Simulation summary

Q: What does TPSS give for NbW (P21/m)?
A: The near-Fermi-level density of states (DOS, window half-width ≈ 0.2 eV) is 0.671 states/eV per atom.

Task: estimate the PBE0 result for TiSiC₂ (P6₃mc) (+3% uniaxial strain along [0001], other dimensions held).
Answer: calculated Eg (direct) 2.691 eV

Q: What does rev-vdW-DF2 give for PtPdSe₃S (P2₁)?
A: The hole effective mass mh* harmonically averaged over directions is 0.616 m0.

Q: What does DFT (LDA) give for VHfS4 (C2/m) (remark: doubtful)?
A: The formation enthalpy is -1.29 eV atom⁻¹.

Task: estimate the Stillinger-Weber (force field) result for Zn2SSe (P-4m2) (+1% biaxial strain in the (001) plane).
Answer: V/N 21.7 Å^3/atom

Q: What does DFT (LDA) give for Pt₃Ni₄ (Cm) (no spin) (remark: doubtful: it includes the strain energy of another functional's geometry)?
A: The energy with respect to the ferromagnetically initialized state is 18.91 meV per Ni atom.

Task: estimate the WC result for Pt₂Pd₃Ge₂Sn₃ (P3m1).
Answer: near-Fermi-level density of states (DOS, window half-width ≈ 0.2 eV) 0.480 states/eV per atom

Task: estimate the DFT-PBE result for CdMgO₂ (P3m1).
Answer: formation enthalpy -1.79 eV atom⁻¹

Q: What does DFT-PBEsol give for ZrTa5C6 (P-3m1) (+2% uniaxial strain along [11-20])?
A: The calculated Eg is 0.00 eV.

Q: What does PET-MAD-S 1.6 (machine-learned potential) give for Pb₃ZrTi₂O₉ (Pmm2) (+1% biaxial strain in the (001) plane, other dimensions held)?
A: The E(ε) − E(0) is 2.542 meV per atom and the mean in-plane normal stress in the tension-positive convention is 2.948 GPa.

Task: estimate the CHGNet 0.3.0 (machine-learned potential) result for Ga₂AlP₃ (P3m1) (+1% biaxial strain in the (0001) plane).
Answer: V/N 21.0 Å^3/atom

Task: estimate the DFT-PBE result for Pb₂TiMoO₆ (Fm-3m) (on the lattice of Ba2TiMoO6) (remark: doubtful).
Answer: total magnetic moment per atom 0.08 Bohr magnetons per atom

Task: estimate the DFT-PBEsol result for SnGeSi₂O₈ (Cmm2).
Answer: hole effective mass mh* harmonically averaged over directions 1.352 m0

Task: estimate the rev-vdW-DF2 result for MoCrS2Se2 (P3m1) (+2.4% biaxial strain in the (0001) plane, other dimensions held).
Answer: E(ε) − E(0) 13.97 meV per atom and mean in-plane normal stress in the tension-positive convention 5.032 GPa

Task: estimate the DFT-PBE result for Y₃Ga₄N₇ (C2/m).
Answer: calculated Eg 1.56 eV

Task: estimate the DFT-r2SCAN result for NbZrCN (P4/mmm) (-1% uniaxial strain along [100]).
Answer: DOS at the Fermi level 0.342 states/eV per atom and mean Fermi velocity ⟨vF⟩ 8.140 10⁵ m/s